[MS1] W2Mo2P5As3 in Cm (remark: doubtful: it includes the strain energy of another functional's geometry): energy of formation = -0.27 eV per atom
[DFT (LDA)] CdHgZn3Te5 in R3m: energy of formation = -0.21 eV per atom
[DFT-r2SCAN] RuPtNi4 in C2/m (remark: doubtful: it includes the strain energy of another functional's geometry): energy of formation = 0.08 eV per atom
[r²SCAN+rVV10] Ge2MnTe4 in R-3m: energy of formation = -0.21 eV per atom
[DFT-PBEsol] Ti4AlC2N3 in R3m: energy of formation = -1.40 eV per atom
[DFT (LDA)] NaAuSe in P63/mmc: energy of formation = -0.53 eV per atom
[DFT-HSE06] Cr2InTaO6 in R3: energy of formation = -2.07 eV per atom
[DFT-PBEsol] MgWCo4Ga2 in P4/mmm: energy of formation = -0.17 eV per atom
[mBEEF] Mn2FePtPd2 in P4mm (remark: not the ground state; doubtful: it includes the strain energy of another functional's geometry): energy of formation = -0.43 eV per atom
[PET-OMat-S (machine-learned potential)] ZnInGaSe3Te in P1, P1 order with 50% unlike pairs: energy of formation = -0.55 eV per atom
[DFT-HSE06] ScMo2B6 in P6/mmm: energy of formation = -0.58 eV per atom
[AM05] CsBe4As3 in P4/mmm: energy of formation = -0.21 eV per atom
[PET-OMat-S (machine-learned potential)] TaNbTi4Mo2 in P-4m2: energy of formation = -0.03 eV per atom
[MACE-MPA-0 (machine-learned potential)] La2Ir2Ag in Cmmm: energy of formation = -0.53 eV per atom
[SevenNet-0 (machine-learned potential)] Ni5SnSb in P4/mmm: energy of formation = -0.16 eV per atom
[BLYP+D3] KAg2PCl6 in R3 (remark: doubtful: it includes the strain energy of another functional's geometry): energy of formation = -1.08 eV per atom
[DFT-r2SCAN] Ni3AgInBi in P-6m2: energy of formation = 0.34 eV per atom
[DFT-PBEsol] TiLi in P4/nmm: energy of formation = 0.11 eV per atom
[PET-OMAD-S (machine-learned potential)] W3S4Se2 in P3m1 (remark: doubtful: it includes the strain energy of another functional's geometry): energy of formation = -0.79 eV per atom
[DFT-PBEsol] Sr4TaVN2O6 in Amm2: energy of formation = -2.54 eV per atom
[BEEF-vdW] Mg5Cd3 in Cmmm (remark: doubtful: it includes the strain energy of another functional's geometry): energy of formation = -0.05 eV per atom
[DFT-r2SCAN] Ni5CuP in P4/mmm: energy of formation = -0.20 eV per atom
[DFT-r2SCAN] SrMgIn2Ga2 in P-3m1: energy of formation = -0.32 eV per atom
[DFT-PBEsol] Hf9Ni11 in I4/m: energy of formation = -0.44 eV per atom
[r²SCAN-L] MoAl5 in P6322 (remark: doubtful: it includes the strain energy of another functional's geometry): energy of formation = -0.26 eV per atom
[WC] Zr3NbCN3 in Amm2 (remark: doubtful: it includes the strain energy of another functional's geometry): energy of formation = -1.73 eV per atom
[DFT-PBEsol] Hf3NiN in Cmcm: energy of formation = -1.07 eV per atom
[rSCAN] Lu2N in P63mc (remark: doubtful: it includes the strain energy of another functional's geometry): energy of formation = -1.28 eV per atom
[DFT-HSE06] MnFe3P4 in Pmm2 (remark: doubtful: it includes the strain energy of another functional's geometry): energy of formation = 0.56 eV per atom
[DFT (LDA)] In4S4TeSe in Cm (remark: doubtful: it includes the strain energy of another functional's geometry): energy of formation = -0.56 eV per atom
[DFT-PBEsol] Sn2Cd4Se3Te3 in Cm: energy of formation = -0.30 eV per atom
[DFT (LDA)] Ti3CrGe4 in R-3m (remark: doubtful: it includes the strain energy of another functional's geometry): energy of formation = -0.34 eV per atom